Calculated properties

Calculations on rhombohedral Sc2Co3Al in No. 166 with AM05 yield a calculated band-gap energy of 0.00 eV.

Calculations on triclinic In4Al2P5Sb in No. 1 with r²SCAN yield a lattice parameter a of 4.156 Å, a b of 7.184 Å and a unit-cell parameter c of 10.95 Å.

With PET-OMAD-S (machine-learned potential), we obtain for trigonal IrRhPd in No. 164 a mean atomic volume of 14.0 Å³/atom.

With PBEsol, we obtain for a B_C center in hexagonal Hf4AuC2S in No. 187 (1-in-8 replacement) an energy of substitution of 0.81 eV.

Calculations on the tetragonal Ag2AlBO4(1 0 0) surface in No. 82 (film 9.6 angstroms in thickness) with HSE06 yield a specific surface energy of 1.29 J/m².

With r²SCAN, we obtain for cubic YbAl2 in No. 227 a lattice parameter a of 7.825 Å. Measurements on YbAl2 (Fd-3m) find a = 7.877 Å (Cu2Mg type).

Calculations on a Mn_P center (site 2 of 2) in orthorhombic CdP2 in No. 33 (1-in-16 replacement) with PET-OMat-S (machine-learned potential) yield an energy of substitution of 2.06 eV.

With BEEF-vdW, we obtain for a neutral v_Nb center (14-fold site) in tetragonal Nb4Ru5Zn in No. 123 (cell size N_atoms = 40) a density of states N(E) averaged over approximately EF ± 0.4 eV of 0.839 states/eV per atom.

With HSE06, we obtain for a Ni_Pt center (site 2 of 4) in trigonal CaY3Pt8 in No. 156 (1-in-24 replacement) a density of states N(E) averaged over approximately EF ± 0.4 eV of 0.448 states/eV per atom.

With PBEsol+DMFT, we obtain for the (110) surface of Co2Pt3 in I4/mmm (5.7 Å film) a largest persistent d-electron local moment in the paramagnet of 1.795 μ_B and a largest instantaneous d-shell magnetic moment of 1.984 μ_B.

With TPSS, we obtain for MgSnN2 in I-42d an orientationally averaged effective hole mass (harmonic average) of 0.346 m_0.

Calculations on monoclinic IrCo5Ni in No. 8 with SOGGA yield a density of states N(E) averaged over approximately EF ± 0.4 eV of 1.239 states/eV per atom, a spin polarization near EF of -48.43 % and a largest atomic spin magnetic moment of 1.683 μ_B.